| Formula | Symmetry | Functional | Calculated bandgap energy [eV] |
|---|---|---|---|
| Sc4CS3 | No. 65 | hybrid DFT (HSE06) | 0.00 |
| LiAmF4 | No. 88 | hybrid DFT (HSE06) | 3.90 |
| Rb4IrSbCl12 | P4/mmm | hybrid DFT (HSE06) | 0.00 |
| RbLuSe2 | No. 166 | hybrid DFT (HSE06) | 2.77 |